## the reaction Si2* → 2 Si* on Si-terminated C54-TiSi2(111)
harmonic transition-state theory on RPBE//rev-vdW-DF2 results
remark: the surface itself rearranges; the saddle has no imaginary mode on a rigid slab
log10 of the reverse rate constant in s⁻¹ at 300 °C, per site at unit coverages: 11.5

## O2* dissociation to 2 O* on C2H5/Ru(0001) at a coverage of 2.9 C2H5/nm², slab cell with a surface area of 1.02 nm²
harmonic transition-state theory on r2SCAN+rVV10//rev-vdW-DF2 results
remark: the same calculation in rev-vdW-DF2 missed its lab check on clean surfaces' barriers; the layer rearranges into a higher form than its reference, and a lower one may exist; the search may have missed a lower arrangement of the layer; no saddle, as the path falls straight to the products
log10 of the reverse rate constant in s⁻¹ at 300 °C, per site at unit coverages: -24.4